According to vdW-DF2, a thin film exposing the (100) face of Ta$_4$Mo (about 11 Å thick ({210} on the underlying cubic axes), with Zr for the outermost Ta) has a calculated bandgap of 0.0 eV. At the DFT-HSE06 level, tetragonal Ni$_2$AuCuN [P4/mmm] shows a calculated bandgap of 0.0 eV. At the DFT-PBEsol level, tetragonal Sc$_2$Mn$_2$CSi$_2$ [I4/mmm] shows a calculated bandgap of 0.0 eV. According to HSE12s, Mg4La5Al [P4/mmm] has a calculated bandgap of 0.0 eV.